Computed values

the aqueous equilibrium [Rh(H2O)6]³⁺ + SO4²⁻ ⇌ [Rh(SO4)(H2O)5]⁺ + H2O (ligand, in any protonation state: sulfate) was studied in LC-ωPBE-D3(BJ)/SMD//B3LYP-D4 with no outer waters (remark: the same calculation in ωB97M-V/SMD missed its lab check; the method's mean absolute error on like measurements is 10.4 log units), where its log10 K_assoc at T = 25 °C equals 20.2. Within HSE06 hybrid DFT, Os at the Zr position in monoclinic zirconium dioxide (charge -1, spin 1/2, about C1 symmetry, nucleus: O with 3 Zr at 2.09 to 2.15 Å, 2.74 Å from the atom with the most spin) is found to have a ¹⁷O isotropic hyperfine coupling constant of -29.9 MHz, an anisotropic ¹⁷O hyperfine coupling constant b (A∥ = a + 2b) of -6.02 MHz, a ¹⁷O nuclear quadrupole coupling e²Qq/h of 1.41 MHz, an asymmetry parameter η of 0.48, a net unpaired spin inside the atomic Voronoi polyhedron of 0.045 electrons and an atomic s spin population ρs (PAW sphere) of 0.003 electrons.